First-principles data

Zr4CoSn (P4/mcc, tetragonal) by DFT-r2SCAN -> electrons per atom (filled shells, Sn 5p) 3.0, band centre from the Fermi level (filled shells, Sn 5p) -2.82 eV
Sr2PdAuGa4 (Amm2, orthorhombic) by DFT-r2SCAN -> bulk modulus 55 GPa
BaNpTcO6 (P312, trigonal) by r2SCAN shifted to the HSE06 gap -> refractive index at long wavelengths 2.20, electronic permittivity 4.85, refractive index at 589 nm 2.41, birefringence at long wavelengths 0.337, birefringence at 589 nm 0.525, onset of direct absorption at 1 per μm 2.42 eV
Nb2PdSe4S2 (C2/m, monoclinic) by r2SCAN+rVV10 -> states at the Fermi level per eV per atom of its element (Pd 4d) 0.072, states at the Fermi level per eV per atom of its element (Nb 4d) 0.44, states at the Fermi level per eV per atom of its element (Se 4p) 0.070, states at the Fermi level per eV per atom of its element (S 3p) 0.059
NiCu3 (P-6m2) by DFT-r2SCAN -> mean spins with what they induce (Ni) 0.29 μB
K2GeF4 (Cmcm, orthorhombic) by DFT-HSE06 -> calculated band gap 3.37 eV
Ra2AsI (R-3m) by r2SCAN+rVV10 -> distance to the next valence band 0.00 eV
Zr2NbB6 (P6/mmm, hexagonal) by DFT-r2SCAN -> electrons per atom (filled shells, Zr 4d) 3.0, band centre from the Fermi level (filled shells, Zr 4d) -3.99 eV, electrons per atom (filled shells, Nb 4d) 4.1, band centre from the Fermi level (filled shells, Nb 4d) -4.49 eV, electrons per atom (filled shells, B 2p) 2.5, band centre from the Fermi level (filled shells, B 2p) -5.42 eV
MgGeTeO6 (P-31c, trigonal) by DFT-r2SCAN -> distance to the next valence band 0.00 eV
ScNi2IrB (P4/mmm, tetragonal) by DFT-r2SCAN -> plasma frequency 3.75 eV, rms Fermi velocity 4.20 ×10⁵ m/s, resistivity times mean free path 16.1 ×10⁻¹⁶ Ω m², lowest plasma frequency 3.73 eV, highest plasma frequency 3.76 eV, resistivity times mean free path along best axis 16.0 ×10⁻¹⁶ Ω m²
K3EuSb2O6 (P-3m1, trigonal) by DFT-r2SCAN -> hole mass (in the ab plane) 3.8 m_e, hole mass (along c) 5.0 m_e
Sr2IrIn (Amm2, orthorhombic) by DFT-r2SCAN -> mean Bader basin volume (Sr) 22.3 Å³, mean Bader basin volume (Ir) 41.8 Å³, mean Bader basin volume (In) 36.3 Å³
Zr2AlC (R-3m, rhombohedral) by DFT-r2SCAN (remark: metallic, and in good metals electrons carry most of the heat) -> electronic thermal conductivity by Wiedemann Franz at 300 K 30 W/(m K), bulk over shear modulus 1.48, longitudinal sound speed 6.74 km/s, transverse sound speed 4.02 km/s, mean sound speed 4.45 km/s, Debye temperature 512 K, minimum lattice thermal conductivity 1.2 W/(m K)
Li3AgBr4 (Pmn21, orthorhombic) by r2SCAN+rVV10 -> mean Bader basin volume (Li) 3.8 Å³, mean Bader basin volume (Ag) 24.5 Å³, mean Bader basin volume (Br) 42.0 Å³
Cu6ZnGa2 (C2/m) by DFT-r2SCAN -> absorption of a small sphere in water (400 to 700 nm) 21 μm²/μm³, absorption of a small sphere in water (700 to 1350 nm) 2.0 μm²/μm³
CsUTe2 (P63/mmc, hexagonal) by r2SCAN+rVV10 -> magnetic moment 0.00 μB per atom